At the DFT (r2SCAN) level, Ag₂CdSiSe₂Te₂ in Fmm2 (+1% (001) biaxial strain) shows a V/N of 28.7 A^3/atom.
At the rVV10 level, C₁₂H₄I₄Se₂S₄ in P1̄ shows a V/N of 17.8 A^3/atom.
At the MACE-MPA-0 (machine-learned potential) level, AgZn₂GaS₄ in Fmm2 shows a V/N of 21.2 A^3/atom.
According to hybrid DFT (HSE06), Pt₂NbGe₂ in I4/mmm has a V/N of 16.5 A^3/atom.
At the DFT (r2SCAN) level, Gd₂NBi in P4/nmm shows a V/N of 24.2 A^3/atom.
According to PET-OMat-S (machine-learned potential), tetragonal W₅Si₃ (pressure: 6 GPa) has a V/N of 14.3 A^3/atom.
According to hybrid DFT (HSE06), MnNi2In3 in P4/mmm (at 1.5 GPa) has a V/N of 16.4 A^3/atom.
At the MACE-MPA-0 (machine-learned potential) level, Ba2TaPbO6 in P4/mmm shows a V/N of 16.2 A^3/atom.